Calculated properties

[LAK + defect scattering theory] Al2Ca (Fd-3m, No. 227), additional atom of calcium, in an Al site, the original Al pushed off it (remark: not checked against measurements; less reliable, as a host atom has left its site): specific residual resistivity (dilute limit) = 26.3 μΩ cm per at.%
[LAK + defect scattering theory] CoSi2 (Fm-3m, No. 225), additional atom of platinum, in a Co site, the original Co pushed off it (remark: not checked against measurements; less reliable, as a host atom has left its site; probably only metastable against splitting into two defects): specific residual resistivity (dilute limit) = 8.73 μΩ cm per at.%
[LAK + defect scattering theory] Al3Zr (I4/mmm, No. 139), complex formed by interstitial nitrogen and an aluminum vacancy, vacancy on the 4d Al site, in a hole beside the vacant site, D023 structure (remark: not checked against measurements): average residual resistivity per at.% over crystal directions, dilute limit = 38.0 μΩ cm per at.%
[r2SCAN + defect scattering theory] Al2Y (Fd-3m), added Y atom, having taken the site of one Al, which it pushed off (remark: not checked against measurements; less reliable, as a host atom has left its site): specific residual resistivity (dilute limit) = 71.9 μΩ cm per at.%